[r²SCAN] ScTi3Ga3 in P6_3/m, No. 176: bare plasma frequency ω_pl = 1.82 eV, root mean square (RMS) electron velocity on the Fermi surface = 2.22 ×10⁵ m/s, ρλ = 38.0 ×10⁻¹⁶ Ω m², ω_p,min = 1.29 eV, largest intraband plasma frequency = 2.57 eV, resistivity–mean free path product along the best axis = 20.7 ×10⁻¹⁶ Ω m²
[r²SCAN] YTaC2 in R-3m (remark: metallic, and in good metals electrons carry most of the heat): electronic part of the thermal conductivity at 300 K derived from the electrical resistivity via the W–F law = 19 W m⁻¹ K⁻¹, B/G ratio = 1.34, longitudinal sound velocity v_L = 6.90 km s⁻¹, shear-wave speed c_s = 4.22 km s⁻¹, mean acoustic wave velocity = 4.66 km s⁻¹, characteristic Debye temperature Θ = 588 K, minimum lattice thermal conductivity = 1.5 W m⁻¹ K⁻¹